First-principles data

| Crystal | System | Theory | Remark | log10(r/s⁻¹) for barrier crossing per vacant site from the gas at 1 Torr and 25 °C | log10(r/s⁻¹) for barrier crossing per vacant site from the gas at 1 Torr and 250 °C | log10(r/s⁻¹) for barrier crossing per vacant site from the gas at 1 Torr and 600 °C | log base 10 of the per-second reaction rate constant of the adsorbed species at 25 °C | log base 10 of the per-second reaction rate constant of the adsorbed species at 250 °C |
|---|---|---|---|---|---|---|---|---|
| hydrogen-terminated silicon (110) with one Si-H bond per top-layer atom | etch step (*Si)(*SiH)2SiF + HF(g) → (*SiH)2SiF2 + *SiH (HF breaking the Si-Si back bond), 1.25 nm² cell | transition-state theory on HSE06-D3(BJ)//r2SCAN+rVV10 with a ωB97M-V cluster correction | r2SCAN+rVV10 missed its lab check on barriers | -23.9 | -12.3 | -6.0 | -18.6 | -5.5 |